Relaxed structures from a DFT study of Sc(MeCp)3 adsorbed on Al/Sc-terminated Al3Sc(111) precovered with 3.4 C2H5 per nm²

They can include metastable forms and reference structures, such as a clean host or a free molecule. Learned potentials proposed many of the starting structures, and made any amorphous part.

A slab (Al84C32H56Sc29), relaxed in rev-vdW-DF2 with the first 56 atoms held:
201
Lattice="15.3199 0 0 -7.66 13.2674 0 0 0 30" pbc="T T F"
Sc 0 0 6
Al 7.66 0 6
Al 2.736 0.948 6
Al 10.396 0.948 6
Sc 5.471 1.895 6
Al 13.131 1.895 6
Al 0.547 2.843 6
Al 8.207 2.843 6
Al 3.283 3.791 6
Sc 10.943 3.791 6
Al -1.641 4.738 6
Al 6.019 4.738 6
Sc 1.094 5.686 6
Al 8.754 5.686 6
Al -3.83 6.634 6
Al 3.83 6.634 6
Al -1.094 7.581 6
Sc 6.566 7.581 6
Al 1.641 8.529 6
Al 9.301 8.529 6
Sc -3.283 9.477 6
Al 4.377 9.477 6
Al -0.547 10.424 6
Al 7.113 10.424 6
Al -5.471 11.372 6
Sc 2.189 11.372 6
Al -2.736 12.32 6
Al 4.924 12.32 6
Al 6.019 0.316 8.364
Al 13.678 0.316 8.364
Al 1.094 1.264 8.364
Sc 8.754 1.264 8.364
Al 3.83 2.211 8.364
Al 11.49 2.211 8.364
Sc -1.094 3.159 8.364
Al 6.566 3.159 8.364
Al 1.641 4.107 8.364
Al 9.301 4.107 8.364
Sc 4.377 5.054 8.364
Al 12.037 5.054 8.364
Al -0.547 6.002 8.364
Al 7.113 6.002 8.364
Al 2.189 6.95 8.364
Sc 9.848 6.95 8.364
Al -2.736 7.897 8.364
Al 4.924 7.897 8.364
Sc 0 8.845 8.364
Al 7.66 8.845 8.364
Al -4.924 9.793 8.364
Al 2.736 9.793 8.364
Al -2.189 10.74 8.364
Sc 5.471 10.74 8.364
Al 0.547 11.688 8.364
Al 8.207 11.688 8.364
Sc -4.377 12.636 8.364
Al 3.283 12.636 8.364
Al 4.35 0.661 10.726
Al 7.139 1.561 10.742
Sc 2.225 2.58 10.706
Al 4.948 3.53 10.724
Al 12.584 3.459 10.739
Al 0.004 4.417 10.74
Sc 7.663 4.405 10.681
Sc 3.236 8.236 10.691
Al 6.02 9.152 10.749
Sc 8.771 10.141 10.719
Al 3.839 11.049 10.738
Sc -1.144 12.009 10.706
Al 6.563 11.992 10.736
Sc 12.035 0.624 10.841
Al -0.561 1.595 10.801
Al 9.856 2.537 10.76
Al 2.788 5.392 10.81
Al 10.36 5.45 10.811
Sc -2.22 6.3 10.782
Al 5.493 6.365 10.818
Al 0.523 7.251 10.779
Al 8.171 7.292 10.844
Al -4.391 8.261 10.789
Al -1.638 9.139 10.771
Al 1.081 10.113 10.78
Al -3.835 11.097 10.804
Al -6.006 12.979 10.832
Al 1.624 12.993 10.854
Sc 5.488 1.914 13.007
Al 0.533 2.781 13.007
Al 4.46 9.436 13.033
Al 7.049 10.292 13.019
Al -0.471 10.402 12.998
Al 4.991 12.122 13.03
Al 2.791 1.005 13.135
Sc 10.971 3.863 13.1
Al -1.553 4.603 13.06
Al 5.991 4.714 13.126
Al 8.702 5.689 13.085
Al 3.887 6.682 13.056
Al -0.087 13.262 13.145
Al 8.258 2.821 13.167
Sc 1.173 5.617 13.213
Al -1.057 7.61 13.171
Al 9.354 8.511 13.162
Sc -3.248 9.567 13.24
Sc 2.211 11.358 13.195
Sc 7.628 13.233 13.205
Al 3.341 3.81 13.294
Al 1.634 8.511 13.296
Al -5.55 11.408 13.271
Al -2.787 12.36 13.252
Al 10.389 0.991 13.41
Al 13.111 1.911 13.431
Al -3.795 6.683 13.355
Sc 6.59 7.524 13.959
C -2.619 11.292 15.126
C -6.534 11.826 15.128
H 7.695 12.068 15.127
C 2.441 4.338 15.18
H 11.072 4.542 15.226
C 11.34 5.632 15.181
C 1.966 9.324 15.2
C 2.61 13.198 15.221
H 14.833 0.703 15.309
C 13.839 1.205 15.265
H 0.395 5.163 15.343
H 1.706 6.411 15.343
H 2.384 10.35 15.306
H 2.075 12.218 15.255
H -2.47 9.101 15.36
H 8.746 10.764 15.435
H -1.557 11.46 15.38
H 2.138 3.338 15.537
H 2.81 8.701 15.547
H -4.152 9.743 15.482
H 3.423 4.569 15.631
H 10.44 6.133 15.58
H -3.187 12.107 15.605
H 3.634 12.983 15.57
H 13.126 0.458 15.652
C 1.44 5.377 15.676
C -3.085 9.965 15.716
H 8.024 3.914 15.805
H 5.876 5.293 15.811
H -1.874 5.435 15.771
H 4.785 10.323 15.79
H 2.082 0.396 15.885
H 5.391 3.013 15.928
H -0.666 3.135 15.909
H -0.028 9.884 15.9
H 8.517 1.025 15.956
H 8.42 6.259 16.022
C 6.154 6.311 16.098
H 4.189 7.384 16.137
C 5.275 7.441 16.121
C -2.816 5.858 16.156
C 7.506 6.822 16.199
H 0.364 8.183 16.181
C 0.789 9.2 16.177
C -5.853 12.651 16.23
C 9.55 0.798 16.265
C 13.942 2.371 16.262
H -2.645 6.933 16.323
C 7.41 8.243 16.284
C 6.046 8.625 16.268
H 10.064 1.762 16.401
H 12.967 2.868 16.389
H 8.251 8.922 16.415
C 5.521 10 16.545
H 6.335 10.74 16.546
H 5.862 1.461 16.64
H -4.93 12.166 16.579
H 1.372 5.439 16.774
H -3.002 9.922 16.814
C 5.647 2.517 16.882
C 7.933 3.771 16.884
H -3.004 5.392 17.141
H -6.511 12.771 17.109
H 1.089 9.446 17.212
H 9.504 0.3 17.251
H -1.04 2.031 17.258
H 4.756 2.531 17.529
C 6.837 3.15 17.54
H 5.025 10.037 17.531
H 9.849 4.633 17.656
C 8.896 4.143 17.857
Sc 6.927 5.525 18.325
H 4.371 7.276 18.681
C 7.122 3.166 18.933
H 6.723 8.576 18.913
C 8.398 3.767 19.129
C 5.211 6.974 19.302
C 6.444 7.66 19.427
H 6.482 2.749 19.709
H 8.904 3.901 20.081
C 5.272 5.817 20.128
H 4.475 5.087 20.268
C 7.257 6.929 20.336
H 8.262 7.202 20.657
C 6.525 5.804 20.799
H 6.574 3.847 21.732
C 6.934 4.872 21.897
H 8.025 4.839 22.019
H 6.51 5.214 22.855

A slab (Al84C32H56Sc29), relaxed in rev-vdW-DF2 with the first 56 atoms held:
201
Lattice="15.3199 0 0 -7.66 13.2674 0 0 0 30" pbc="T T F"
Sc 0 0 6
Al 7.66 0 6
Al 2.736 0.948 6
Al 10.396 0.948 6
Sc 5.471 1.895 6
Al 13.131 1.895 6
Al 0.547 2.843 6
Al 8.207 2.843 6
Al 3.283 3.791 6
Sc 10.943 3.791 6
Al -1.641 4.738 6
Al 6.019 4.738 6
Sc 1.094 5.686 6
Al 8.754 5.686 6
Al -3.83 6.634 6
Al 3.83 6.634 6
Al -1.094 7.581 6
Sc 6.566 7.581 6
Al 1.641 8.529 6
Al 9.301 8.529 6
Sc -3.283 9.477 6
Al 4.377 9.477 6
Al -0.547 10.424 6
Al 7.113 10.424 6
Al -5.471 11.372 6
Sc 2.189 11.372 6
Al -2.736 12.32 6
Al 4.924 12.32 6
Al 6.019 0.316 8.364
Al 13.678 0.316 8.364
Al 1.094 1.264 8.364
Sc 8.754 1.264 8.364
Al 3.83 2.211 8.364
Al 11.49 2.211 8.364
Sc -1.094 3.159 8.364
Al 6.566 3.159 8.364
Al 1.641 4.107 8.364
Al 9.301 4.107 8.364
Sc 4.377 5.054 8.364
Al 12.037 5.054 8.364
Al -0.547 6.002 8.364
Al 7.113 6.002 8.364
Al 2.189 6.95 8.364
Sc 9.848 6.95 8.364
Al -2.736 7.897 8.364
Al 4.924 7.897 8.364
Sc 0 8.845 8.364
Al 7.66 8.845 8.364
Al -4.924 9.793 8.364
Al 2.736 9.793 8.364
Al -2.189 10.74 8.364
Sc 5.471 10.74 8.364
Al 0.547 11.688 8.364
Al 8.207 11.688 8.364
Sc -4.377 12.636 8.364
Al 3.283 12.636 8.364
Al 4.351 0.662 10.729
Al 7.14 1.558 10.746
Sc 2.227 2.586 10.714
Al 4.948 3.528 10.73
Al 12.583 3.46 10.74
Al -0.001 4.417 10.721
Sc 7.661 4.405 10.691
Sc 3.236 8.237 10.697
Sc 8.772 10.141 10.721
Al 3.835 11.046 10.736
Sc -1.144 12.005 10.71
Al 6.565 11.995 10.73
Sc 12.03 0.624 10.835
Al -0.563 1.593 10.799
Al 9.853 2.536 10.763
Al 2.798 5.392 10.792
Al 10.363 5.449 10.809
Sc -2.218 6.3 10.784
Al 5.496 6.369 10.812
Al 0.52 7.263 10.764
Al 8.174 7.292 10.841
Al -4.388 8.26 10.786
Al -1.641 9.138 10.769
Al 6.017 9.155 10.756
Al 1.083 10.113 10.778
Al -3.835 11.098 10.807
Al -6.008 12.981 10.831
Al 1.622 12.988 10.852
Sc 5.49 1.907 13.015
Al 0.529 2.809 12.989
Al 4.454 9.444 13.044
Al 7.048 10.308 13.017
Al -0.463 10.383 13.003
Al 4.986 12.124 13.009
Al 2.795 0.995 13.134
Sc 10.972 3.859 13.099
Al -1.538 4.614 13.087
Al 5.977 4.71 13.13
Sc 1.161 5.616 13.099
Al 8.711 5.688 13.079
Al 3.879 6.679 13.055
Al -0.076 13.249 13.145
Al 8.256 2.816 13.181
Al -1.039 7.584 13.189
Al 9.362 8.51 13.153
Sc -3.242 9.558 13.235
Sc 2.217 11.359 13.202
Sc 7.628 13.247 13.206
Al -5.553 11.405 13.28
Al -2.781 12.348 13.261
Al 10.371 0.986 13.418
Al 13.112 1.908 13.398
Al 3.333 3.788 13.36
Al -3.793 6.678 13.356
Al 1.653 8.47 13.357
Sc 6.591 7.529 13.922
C -2.592 11.256 15.127
C -6.526 11.835 15.135
H 7.725 12.156 15.146
C 13.887 1.173 15.227
C 2.452 4.519 15.166
H 11.115 4.523 15.222
H 1.701 5.354 15.217
C 11.358 5.619 15.179
C 1.926 9.321 15.242
C 2.713 13.206 15.235
H -0.334 0.986 15.281
H -2.548 9.049 15.332
H 2.007 10.429 15.33
H 2.807 12.094 15.272
H 8.682 10.778 15.44
H -1.524 11.389 15.373
H 13.401 0.235 15.547
H -4.181 9.784 15.54
H 11.366 0.248 15.607
H 3.36 4.999 15.579
H 10.448 6.099 15.58
H 2.901 8.95 15.598
H -3.131 12.086 15.615
C -3.097 9.946 15.723
H 1.056 2.944 15.784
H 8.052 3.914 15.805
H 5.882 5.311 15.834
H -1.839 5.516 15.759
H 4.794 10.338 15.812
H 8.291 0.087 15.916
H 2.278 0.302 15.867
H -0.167 9.255 15.887
H 5.4 3.095 16.02
H -1.251 3.22 16.005
H 8.44 6.263 15.957
C 1.983 3.423 16.133
C 6.176 6.332 16.087
C 7.534 6.835 16.149
H 4.219 7.421 16.148
C 5.306 7.469 16.116
C 9.305 0.366 16.249
H 2.739 2.629 16.226
C -2.805 5.867 16.158
C 7.45 8.258 16.222
C 6.088 8.649 16.232
C 0.821 8.9 16.222
C -5.781 12.609 16.232
C 13.61 2.259 16.285
H 0.756 7.803 16.302
H 8.3 8.929 16.336
H 9.307 1.458 16.388
H 12.527 2.436 16.388
H -2.693 6.942 16.367
C 5.577 10.026 16.523
H 6.387 10.768 16.465
H -4.93 12.029 16.619
H 5.84 1.547 16.758
H -2.95 9.881 16.814
C 7.988 3.796 16.889
C 5.667 2.616 16.979
H 1.787 3.825 17.144
H -2.964 5.354 17.125
H -6.44 12.833 17.09
H 0.996 9.306 17.235
H 1.812 13.169 17.237
H 14.002 1.973 17.278
H 5.143 10.074 17.537
H 4.796 2.676 17.65
C 6.893 3.224 17.589
H 9.948 4.62 17.591
C 8.988 4.163 17.828
Sc 7.065 5.613 18.316
H 4.616 7.496 18.739
H 7.033 8.691 18.84
C 7.215 3.265 18.974
C 8.513 3.832 19.12
C 5.469 7.17 19.329
C 6.737 7.799 19.383
H 6.585 2.886 19.776
H 9.05 3.973 20.054
C 5.512 6.032 20.184
C 7.556 7.05 20.272
H 4.689 5.344 20.377
H 8.586 7.281 20.542
C 6.792 5.975 20.798
H 6.78 4.047 21.788
C 7.206 5.053 21.902
H 8.299 4.961 21.971
H 6.852 5.446 22.87

A slab (Al84C32H56Sc29), relaxed in rev-vdW-DF2 with the first 56 atoms held:
201
Lattice="15.3199 0 0 -7.66 13.2674 0 0 0 30" pbc="T T F"
Sc 0 0 6
Al 7.66 0 6
Al 2.736 0.948 6
Al 10.396 0.948 6
Sc 5.471 1.895 6
Al 13.131 1.895 6
Al 0.547 2.843 6
Al 8.207 2.843 6
Al 3.283 3.791 6
Sc 10.943 3.791 6
Al -1.641 4.738 6
Al 6.019 4.738 6
Sc 1.094 5.686 6
Al 8.754 5.686 6
Al -3.83 6.634 6
Al 3.83 6.634 6
Al -1.094 7.581 6
Sc 6.566 7.581 6
Al 1.641 8.529 6
Al 9.301 8.529 6
Sc -3.283 9.477 6
Al 4.377 9.477 6
Al -0.547 10.424 6
Al 7.113 10.424 6
Al -5.471 11.372 6
Sc 2.189 11.372 6
Al -2.736 12.32 6
Al 4.924 12.32 6
Al 6.019 0.316 8.364
Al 13.678 0.316 8.364
Al 1.094 1.264 8.364
Sc 8.754 1.264 8.364
Al 3.83 2.211 8.364
Al 11.49 2.211 8.364
Sc -1.094 3.159 8.364
Al 6.566 3.159 8.364
Al 1.641 4.107 8.364
Al 9.301 4.107 8.364
Sc 4.377 5.054 8.364
Al 12.037 5.054 8.364
Al -0.547 6.002 8.364
Al 7.113 6.002 8.364
Al 2.189 6.95 8.364
Sc 9.848 6.95 8.364
Al -2.736 7.897 8.364
Al 4.924 7.897 8.364
Sc 0 8.845 8.364
Al 7.66 8.845 8.364
Al -4.924 9.793 8.364
Al 2.736 9.793 8.364
Al -2.189 10.74 8.364
Sc 5.471 10.74 8.364
Al 0.547 11.688 8.364
Al 8.207 11.688 8.364
Sc -4.377 12.636 8.364
Al 3.283 12.636 8.364
Sc 12.027 0.618 10.628
Al 7.121 1.588 10.748
Sc 2.12 2.524 10.703
Al 2.701 5.345 10.741
Sc -2.23 6.344 10.707
Al 5.465 6.333 10.719
Al -1.645 9.183 10.747
Al 1.067 10.098 10.746
Sc 8.748 10.139 10.719
Al -3.829 11.038 10.734
Al 3.825 11.055 10.708
Al -6.008 12.969 10.738
Al 1.625 12.995 10.72
Al 4.362 0.62 10.811
Al -0.592 1.618 10.82
Al 9.854 2.542 10.794
Al 4.875 3.5 10.824
Al 12.523 3.497 10.847
Sc 7.612 4.431 10.767
Al -0.06 4.451 10.796
Al 10.361 5.338 10.824
Al 0.543 7.297 10.783
Al 8.183 7.276 10.79
Al -4.44 8.165 10.825
Sc 3.279 8.211 10.818
Al 5.986 9.204 10.811
Sc -1.094 12.019 10.777
Al 6.566 12.011 10.806
Al 2.791 0.935 13.048
Al 10.417 0.899 13.046
Al 8.29 2.773 13.05
Al 3.899 6.447 12.986
Al -1.063 7.613 12.985
Al -5.315 11.443 13.031
Sc 2.21 11.358 13.018
Al 7.809 0.051 13.113
Al 13.105 1.851 13.065
Al 3.223 3.759 13.095
Al 9.22 8.521 13.097
Al 4.889 12.315 13.067
Sc 0.044 0.022 13.184
Sc 5.529 1.889 13.205
Al -1.655 4.739 13.166
Al 8.793 5.728 13.175
Sc 1.119 5.769 13.225
Sc 6.509 7.619 13.187
Sc -3.278 9.407 13.199
Al -0.494 10.378 13.188
Al 7.239 10.484 13.25
Al 0.537 2.891 13.345
Al 5.997 4.733 13.332
Al 11.47 6.608 13.271
Al 1.664 8.555 13.338
Al 4.427 9.521 13.289
Al -2.674 12.296 13.36
Sc 10.962 3.691 13.919
C -3.486 7.662 15.118
C 7.34 11.383 15.143
C 0.363 2.042 15.247
C 5.975 3.884 15.243
C 1.384 7.553 15.216
C 5.069 8.596 15.15
H 7.126 12.477 15.226
C -2.298 13.153 15.232
H 0.117 0.956 15.318
H 5.569 0.981 15.303
H 0.327 5.605 15.313
H 6.52 6.893 15.258
H -2.403 9.576 15.334
H -4.207 9.742 15.313
H 6.125 2.789 15.38
H 4.172 8.016 15.418
H 2.13 5.494 15.452
H -2.613 7.085 15.46
H 6.393 10.985 15.549
H -1.337 12.694 15.537
H 10.19 1.206 15.591
H -0.563 2.534 15.596
H 6.936 4.309 15.59
H 10.93 7.218 15.569
H 0.516 8.141 15.559
C -3.362 9.089 15.641
C 1.247 6.115 15.708
C 6.294 7.89 15.731
H 2.278 7.989 15.696
H 7.205 8.504 15.67
H 4.976 9.571 15.667
H 4.642 13.043 15.703
H -5.909 11.57 15.833
H 1.794 12.31 15.816
H 2.474 1.991 15.852
C 10.472 2.208 15.93
H 8.523 3.302 15.946
H 3.891 3.89 15.902
C 9.606 3.339 16
H 2.51 10.702 16.032
H -4.367 13.196 15.954
H 12.734 2.114 16.06
H 4.714 5.439 16.134
H 8.72 9.963 16.086
C 8.485 11.04 16.102
C 1.498 2.324 16.239
C 11.814 2.681 16.189
C 4.853 4.346 16.18
H -1.653 5.051 16.175
C 10.393 4.482 16.301
C -3.376 12.845 16.28
H 1.581 3.402 16.44
C 11.747 4.085 16.444
H 10.003 5.481 16.491
H -3.455 11.762 16.456
C 2.203 11.617 16.577
H -3.368 9.151 16.741
H 1.127 6.04 16.801
H 6.149 7.613 16.789
C 4.495 12.848 16.767
C -2.422 4.902 16.95
H 8.235 11.31 17.145
H 1.339 1.818 17.209
H 5.056 4.076 17.232
H 1.378 11.335 17.248
H 4.501 0.057 17.252
H -2.752 5.89 17.296
C 3.362 12.198 17.329
H 14.012 0.426 17.694
H -1.935 4.388 17.796
C 5.392 13.191 17.815
Sc 11.035 1.277 18.176
H 8.622 3.296 18.418
H 7.493 0.707 18.577
C 3.56 12.162 18.736
C 4.814 12.767 19.036
C 9.329 2.81 19.085
H 11.025 4.265 19.153
C 10.593 3.321 19.475
H 2.874 11.718 19.455
C 7.91 0.685 19.597
C 9.13 1.551 19.721
H 0.47 12.905 19.851
H 5.249 12.878 20.027
H 7.113 1.027 20.277
C 11.185 2.382 20.36
C 10.277 1.303 20.52
H 12.157 2.477 20.841
H 10.439 0.419 21.133

A slab (Al84C32H56Sc29), relaxed in rev-vdW-DF2 with the first 56 atoms held:
201
Lattice="15.3199 0 0 -7.66 13.2674 0 0 0 30" pbc="T T F"
Sc 0 0 6
Al 7.66 0 6
Al 2.736 0.948 6
Al 10.396 0.948 6
Sc 5.471 1.895 6
Al 13.131 1.895 6
Al 0.547 2.843 6
Al 8.207 2.843 6
Al 3.283 3.791 6
Sc 10.943 3.791 6
Al -1.641 4.738 6
Al 6.019 4.738 6
Sc 1.094 5.686 6
Al 8.754 5.686 6
Al -3.83 6.634 6
Al 3.83 6.634 6
Al -1.094 7.581 6
Sc 6.566 7.581 6
Al 1.641 8.529 6
Al 9.301 8.529 6
Sc -3.283 9.477 6
Al 4.377 9.477 6
Al -0.547 10.424 6
Al 7.113 10.424 6
Al -5.471 11.372 6
Sc 2.189 11.372 6
Al -2.736 12.32 6
Al 4.924 12.32 6
Al 6.019 0.316 8.364
Al 13.678 0.316 8.364
Al 1.094 1.264 8.364
Sc 8.754 1.264 8.364
Al 3.83 2.211 8.364
Al 11.49 2.211 8.364
Sc -1.094 3.159 8.364
Al 6.566 3.159 8.364
Al 1.641 4.107 8.364
Al 9.301 4.107 8.364
Sc 4.377 5.054 8.364
Al 12.037 5.054 8.364
Al -0.547 6.002 8.364
Al 7.113 6.002 8.364
Al 2.189 6.95 8.364
Sc 9.848 6.95 8.364
Al -2.736 7.897 8.364
Al 4.924 7.897 8.364
Sc 0 8.845 8.364
Al 7.66 8.845 8.364
Al -4.924 9.793 8.364
Al 2.736 9.793 8.364
Al -2.189 10.74 8.364
Sc 5.471 10.74 8.364
Al 0.547 11.688 8.364
Al 8.207 11.688 8.364
Sc -4.377 12.636 8.364
Al 3.283 12.636 8.364
Sc 7.665 4.416 10.636
Sc 12.001 0.661 10.738
Sc 2.17 2.569 10.71
Al 12.594 3.469 10.739
Sc -2.254 6.316 10.705
Al -4.403 8.232 10.711
Al -1.622 9.136 10.745
Al 6.016 9.148 10.727
Al -3.835 11.086 10.734
Sc -1.114 11.981 10.685
Al 6.552 12.025 10.722
Al 4.4 0.676 10.807
Al -0.555 1.586 10.774
Al 7.084 1.58 10.848
Al 9.82 2.541 10.755
Al 4.951 3.474 10.798
Al -0.003 4.436 10.763
Al 2.767 5.38 10.753
Al 10.368 5.411 10.775
Al 5.471 6.304 10.78
Al 0.512 7.292 10.836
Al 8.227 7.27 10.801
Sc 3.26 8.222 10.836
Al 1.087 10.137 10.769
Sc 8.759 10.123 10.83
Al 3.859 11.047 10.818
Al -5.975 12.966 10.814
Al 1.622 12.983 10.836
Al 2.801 1 13.036
Al 3.408 3.83 13.039
Al -1.549 4.713 12.983
Sc -3.307 9.471 13.014
Al 6.938 10.457 12.987
Al 5.02 12.37 13.013
Al 8.277 2.846 13.138
Sc 10.992 3.865 13.091
Al 6.069 4.711 13.132
Al 8.716 5.621 13.058
Al 3.948 6.528 13.127
Al -1.211 7.557 13.125
Al -2.783 12.273 13.112
Al -0.011 13.231 13.098
Al 13.186 1.961 13.162
Sc 1.13 5.651 13.173
Sc 6.626 7.594 13.209
Al -0.523 10.4 13.178
Sc 2.256 11.375 13.24
Sc -7.572 13.224 13.213
Al 10.431 1.026 13.347
Al 0.566 2.834 13.318
Al 1.498 8.485 13.287
Al 4.389 9.498 13.298
Al 11.438 6.663 13.358
Al 9.312 8.477 13.351
Al -5.44 11.377 13.351
Sc 5.519 1.855 13.833
H 11.545 4.292 15.145
C 11.555 5.415 15.103
C 0.932 3.653 15.215
H 0.967 6.471 15.198
C 1.409 7.495 15.164
C 8.106 8.461 15.167
C 3.618 10.042 15.18
C -6.176 12.102 15.236
C 10.271 0.321 15.295
H 0.422 0.776 15.293
H 1.405 4.657 15.304
H 5.924 8.019 15.269
H 2.601 10.497 15.309
H -2.726 5.647 15.409
H 7.994 9.527 15.422
H 7.002 12.596 15.424
H 2.436 7.359 15.546
H 2.517 12.496 15.47
H 9.287 0.732 15.575
H 1.749 2.995 15.559
H 7.002 6.606 15.558
H 3.438 9.023 15.563
H -5.221 12.525 15.593
C 6.906 7.697 15.715
H 8.999 8.095 15.703
H -6.29 11.118 15.722
C -7.32 13.001 15.699
H -0.458 8.421 15.845
H -0.713 11.562 15.769
H 4.857 11.754 15.774
H -2.771 12.871 15.757
H 12.366 0.671 15.889
H 3.079 1.603 15.907
H -1.033 4.302 15.928
H 9.549 5.764 15.92
C 5.097 0.646 16.015
C 4.158 1.719 15.95
H -3.336 10.621 16.008
H 7.366 0.726 16.075
C 4.868 2.942 16.057
H 4.42 3.935 16.092
H 7.189 4.596 16.057
C 4.597 10.746 16.127
C 11.343 0.892 16.235
C 6.41 1.242 16.164
H -0.713 2.59 16.215
C 6.25 2.66 16.212
C -0.242 3.587 16.201
C 10.604 5.912 16.202
C 0.579 8.28 16.192
H 5.542 10.185 16.203
H 11.261 1.99 16.285
H 8.323 3.253 16.302
H 10.757 6.987 16.391
H 0.995 9.281 16.373
C 7.326 3.634 16.572
H -2.793 9.078 16.685
H 6.747 7.856 16.794
H -7.352 13.151 16.791
C -3.022 10.127 16.945
C -0.766 11.431 16.852
H 4.183 10.843 17.147
H 0.076 3.824 17.233
H 10.774 5.381 17.156
H 0.539 7.756 17.164
H 11.25 0.498 17.265
H 1.147 12.366 17.547
H -3.881 10.115 17.635
C -1.821 10.787 17.553
H 7.319 3.831 17.66
C 0.217 11.849 17.787
H 2.291 1.667 18.228
H -5.278 13.16 18.267
Sc -1.793 13.175 18.265
H 4.677 2.818 18.551
C 2.527 0.806 18.868
C -1.488 10.829 18.935
C -0.229 11.478 19.08
C 4.844 1.963 19.201
C 3.916 0.914 19.427
H 1.783 0.776 19.68
H -2.086 10.409 19.741
C 6.024 1.698 19.945
H 6.913 2.325 19.977
H 0.303 11.643 20.013
C -3.121 13.256 20.313
C 5.832 0.48 20.643
H -3.576 12.346 20.698
H 6.542 0.005 21.314
